First-principles data

| Crystal | Symmetry | Case | Theory | Remark | Result |
|---|---|---|---|---|---|
| cubic dysprosium(III) oxide | No. 206 | Na-for-Dy substitution (Na_Dy), 8a site, CN = 6 (O), d_avg = 2.28 Å | DD-RSH-CAM | a further charge may be stable | maximum stable charge state 3 e; minimum stable charge state -2 e |
| monoclinic zirconium oxide | - | Y-for-Zr substitution (Y_Zr) | HSE06 hybrid DFT | not checked against measurements | maximum stable charge state 1 e; minimum stable charge state -1 e |
| HfZrO4 | P-1 | interstitial K, an ordered alloy | DD-RSH-CAM | a lower state may be missing; the carriers may be the host's own; a further charge may be stable; this method missed its lab check | maximum stable charge state 1 e; minimum stable charge state 0.00 e |
| YAG (yttrium aluminum garnet) | No. 230 | Re-for-Y substitution (Re_Y) | r²SCAN with HSE06 band edges | a charge may not be stable; the carriers may be the host's own | maximum stable charge state 4 e |
| rock-salt PbSe | Fm-3m | H on Se's site | HSE06 hybrid DFT | a further charge may be stable; this method missed its lab check | maximum stable charge state 1 e; minimum stable charge state 0.00 e |
| bixbyite scandium(III) oxide | - | Rh-for-Sc substitution (Rh_Sc), 8a site, CN = 6 (O), d_avg = 2.12 Å | DD-RSH-CAM | the carriers may be the host's own; a charge may not be stable; a further charge may be stable | maximum stable charge state 4 e |
| luzonite Ga0.75Al0.25As | No. 215 | N in an interstitial position (N_i), ordered phase of the alloy | r²SCAN with HSE06 band edges | a lower state may be missing; a charge may not be stable | maximum stable charge state 1 e |
| ferroelectric LiNbO3 | R3c | B on Nb's site | HSE06 hybrid DFT | the carriers may be the host's own; a charge may not be stable | maximum stable charge state 4 e |